Calculated properties

polar orthorhombic (Pca21) HfO2 with Sn on 6.25% of the cation sites, (111) film at 0% biaxial strain, one quasi-random Hf30Sn2O64 cell by HSE06 on r2SCAN+rVV10 geometries (remark: not checked against measurements) → calculated energy gap (counting any defect levels) 5.6 eV
monoclinic (P21/c) Hf0.5Zr0.5O2 with Cr on 6.25% of the cation sites and compensating vacancies on 1.56% of the O sites, stress-free, one quasi-random Hf15Zr15Cr2O63 cell by r²SCAN (remark: not checked against measurements) → smallest pseudocubic lattice constant 5.129 Å, middle pseudocubic lattice parameter 5.171 Å, maximum pseudocubic lattice parameter 5.319 Å
amorphous InGaZnO4, O atom (bonded to 1 In, 2 Ga and 1 Zn at 1.88 to 2.29 Å), defect-free, quenched sample 7 by r²SCAN (remark: such values missed their lab check; a learned potential made the glass) → C_Q(¹⁷O) -3.03 MHz, quadrupolar asymmetry 0.59
hydroxylated (-111) facet of monoclinic HfO₂ carrying 2.3 terminal OH per nm², 2.3 bridging OH per nm² and 2.3 H₂O per nm², etch step *Hf + *OH + HCl(g) → *Hf-Cl + H2O(g) (HCl turning OH into H2O), 1.31 nm² surface cell by ωB97M-V//r2SCAN+rVV10 (remark: not checked against measurements; no saddle was found) → overall barrier including desorption (largest rise from any state to a later one) 1.12 eV
V_O near the SiO₂/4H-SiC interface, polar (0001) and (000-1) faces, 3.1 Å into the amorphous SiO2 from interface 1, the Si face, (0001), of 4H-SiC against SiO2, at a site bonded to 2 Si, Fermi level at the VBM of 4H-SiC, against O2 molecules by HSE06 (remark: one site in one model; not checked against measurements) → E_f (q = +2) 4.52 eV, E_f (q = +1) 5.68 eV, E_f (q = 0) 5.78 eV
decomposition of surface-bound CH₃CNHCH₂ to surface-bound CH₃CNHCH and hydrogen adatom on Ru(10-15) by rev-vdW-DF2 (remark: not checked against measurements) → reaction energy for separately adsorbed reactants and products -0.27 eV
gas-phase reaction WF6 + SiH3OH → W(OSiH3)F5 + HF, second reactant: a molecular model of a lone silanol, in its smallest model; surface modeled: silica by r2SCAN-D4//ωB97X-D3(BJ) (remark: not checked against measurements) → ΔH‡(298 K) relative to separated reactants on the singlet surface 46.3 kJ mol⁻¹
Si₄O₅N₂ glass, one NH3 molecule, transition state at the bottleneck of one cell, in a ring of 6 Si, 1 N and 5 O atoms, centered 1.67 Å from the nearest atom of the unperturbed glass, shortest contact H–O 1.78 Å by r2SCAN+rVV10 (remark: a learned potential made the glass) → net molecular charge (Bader) 0.00 e, longest intramolecular bond length 1.022 Å, largest shift in position of a host atom 0.72 Å, energy cost of deforming the glass 1.66 eV
β-Si3N4(0001) with 6.0 NH2 and 6.0 NH per nm², etch step (*N)2SiF2 + COF2(g) → (*N)SiF3 + *N(COF) (COF2 breaking the Si-N back bond; once the site has reacted with 1 HF; the site also has a dative bond to *NH2), 1.50 nm² cell by transition-state theory on rev-vdW-DF2//r2SCAN+rVV10 (remark: r2SCAN+rVV10 missed its lab check on barriers) → log10(r/s⁻¹) for barrier crossing per vacant site from the gas at 1 Torr and 25 °C -12.8, log10(r/s⁻¹) for barrier crossing per vacant site from the gas at 1 Torr and 250 °C -7.4, log10(r/s⁻¹) for barrier crossing per vacant site from the gas at 1 Torr and 600 °C -4.2, log₁₀ of the surface reaction rate constant k (s⁻¹) from the adsorbed state at 25 °C -7.7, log₁₀ of the surface reaction rate constant k (s⁻¹) from the adsorbed state at 250 °C 0.2, log₁₀ of the surface reaction rate constant k (s⁻¹) from the adsorbed state at 600 °C 4.5
bixbyite In₂O₃, nitrogen at an interstitial site, charge 0, spin 1/2, about C1 symmetry, nucleus: In with 5 O at 2.11 to 2.21 Å and 1 N at 2.40 Å, 2.4 Å from the atom with the most spin by HSE06 (remark: the sign means little, as η is near 1) → e²Qq/h of ¹¹⁵In 99.0 MHz, η_EFG 0.93
Si, zirconium at an interstitial site, charge +2, spin 1, about C3v symmetry, nucleus: Si with 4 Si at 2.35 to 2.36 Å, 4.54 Å from the atom with the most spin, mean of 6 alike by r2SCAN on HSE06 geometries (remark: the isotropic part lacks core polarization) → ²⁹Si isotropic hf coupling (Axx + Ayy + Azz)/3 -7.79 MHz, anisotropic part b of the silicon-29 hyperfine interaction (where A∥ = a + 2b) -0.17 MHz
the aqueous cleavage of the Si-O bond of Si(OSi(OH)3)(OH)2-OSi(OH)3 (a cluster model of SiO2) by F⁻, 3 further explicit waters, etchant at 1 mol/L, associative path by ωB97M-V/C-PCM//B3LYP-D4 (remark: this method missed its lab check; the change with temperature is unreliable) → log10 of the Eyring rate constant per bond (s⁻¹) at 80 °C and 1 M etchant 5.1
clean Si(001)-(2×1) with one Ge atom in the nearest equivalent top-layer site not bonded to the reaction site, reaction AsH3(g) → AsH2* + H* (dissociative adsorption) at the two atoms of one dimer (bare Si and bare Si), 2.36 nm² surface cell by transition-state theory on RPBE//r2SCAN+rVV10 (remark: r2SCAN+rVV10 missed its lab check on barriers) → log10(rate/s⁻¹) per free site from the gas at 1 Torr, 400 °C 1.0, log10(rate/s⁻¹) per free site from the gas at 1 Torr, 600 °C 1.4, log10(rate/s⁻¹) per free site from the gas at 1 Torr, 800 °C 1.6, log10(rate/s⁻¹) per free site from the gas at 1 Torr, 1000 °C 1.9, log10 k (s⁻¹) for barrier crossing from the adsorbed state, 400 °C 9.1, log10 k (s⁻¹) for barrier crossing from the adsorbed state, 600 °C 9.9
silanol-terminated SiO₂ (α-cristobalite, (101) face) with 4.9 single ≡Si–OH sites per nm², O atom (in Cl3H2HfO3Si; bonded to H and Hf; accepting an H bond from O; one of 2 alike) of the adsorbed product of the step Hf-O-H* + SiCl4 → Hf-O-SiCl3* + HCl (earlier: HfCl4 binds at O-H and loses Cl as HCl, then H2O replaces the grafted group's Cl with OH, releasing HCl (three times)), surface coverage 0.61 nm⁻² by PBEsol ΔSCF on r2SCAN+rVV10 geometries (remark: not checked against measurements; the product may have lower forms) → shift in O 1s core ionisation energy relative to oxygen attached to 2 H in H₂O gas -1.99 eV
InTaS2 (P63/mmc), r2SCAN structure by PBEsol (remark: without dispersion, so weakly bound layers or chains may lie too far apart) → mean Fermi velocity vF 4.77 ×10⁵ m/s
hafnium silicide HfSi (Pnma), silicon vacancy by r2SCAN + dilute-defect thermodynamics (remark: this method missed its lab check on diffusion in compounds) → Arrhenius formation energy at 300 °C at exact stoichiometry 2.26 eV, Arrhenius formation energy at 300 °C in Hf-rich material (0.2 at.% excess Hf) 0.00 eV, Arrhenius formation energy at 300 °C in Si-rich material (0.2 at.% excess Si) 3.99 eV
SiF₂/NbSi₂(10-12) (Si-terminated) by r2SCAN+rVV10//rev-vdW-DF2 (remark: the same calculation in rev-vdW-DF2 missed its lab check) → Ead (negative = bound) -2.14 eV, E_form (ref. HF(g), SiH₄(g), H₂(g)) -3.00 eV
tungsten carbide W₂C (P-31m), substitutional molybdenum impurity at the tungsten site by r²SCAN (remark: not checked against measurements) → solution energy of Mo relative to bulk Mo and bulk W -0.24 eV
one added water molecule (whole or as two hydroxyls) in amorphous In-Zn oxide (In:Zn = 1:2), at a site beside a void where it rests at charge 0 as two hydroxyls, with O bonded to Zn at 1.96 Å, Zn at 1.99 Å, In at 2.21 Å, and O bonded to Zn at 1.95 Å, Zn at 2.11 Å by HSE06 (remark: a learned potential made the glass; not checked against measurements, and a related check on crystals missed; one site in one model) → energy difference ΔE (two hydroxyls minus intact molecule) -0.13 eV
fivefold-coordinated site on ScF₃(100), reaction Sc* + 3 F* + HNMe2(g) → Sc vacancy + ScF2(NMe2)(g) + HF(g) at a top Sc atom (originally bonded to 5 F), 1.62 nm² surface cell by rev-vdW-DF2//r2SCAN+rVV10 (remark: r2SCAN+rVV10 missed its lab check on which materials etch; the vacancy's form may be peculiar to r2SCAN+rVV10) → overall reaction energy per atom removed 6.20 eV
bare Cu(111), ordered monolayer of the carboxylic acid C12H22O2 (R-COOH → RCOO* + ½ H2, R = undec-10-enyl), 4.55 molecules per nm², 1 per cell by r2SCAN+rVV10 on rev-vdW-DF2 geometries (remark: not checked against measurements) → ΔE_rxn per molecule (vs uncoated surface + gas, negative if favourable) -1.63 eV, work function of the surface without the monolayer 4.94 eV
C at the coincidence interface of Cu(111) with two sheets of graphene, one solute atom per 0.66 nm², matched at 12:13 surface cells, rotated by 16.1°, graphene strained by -1.5% and -1.5% by r2SCAN+rVV10 (remark: the same calculation in r2SCAN missed its lab check; an idealized interface, with no sites tried inside the graphene; may not be fully relaxed) → free-surface minus interface segregation energy per solute atom (Rice-Wang, negative = embrittling), with the solute on the Cu fracture surface -0.03 eV, change in work of separation per area for cleavage that leaves the solute on copper -0.01 J/m^2
N₂H₄* + Cl* → NH₂NH* + HCl* on Mo(110) (5.3 Cl/nm² precoverage), surface cell area 1.12 nm² by rev-vdW-DF2 (remark: not checked against measurements; the layer rearranges into a higher form than its reference, and a lower one may exist; an adsorbed state may be short-lived) → reaction energy for separately adsorbed reactants and products 0.88 eV
AlCpCl2 adsorbed on Al/Co-terminated CoAl(110) by detailed balance with unit sticking on rev-vdW-DF2 (remark: this method missed its lab check on binding energies) → log10 of the desorption rate constant in s⁻¹ at 200 °C -14.8, log10 of the desorption rate constant in s⁻¹ at 300 °C -8.9, log10 of the desorption rate constant in s⁻¹ at 400 °C -4.8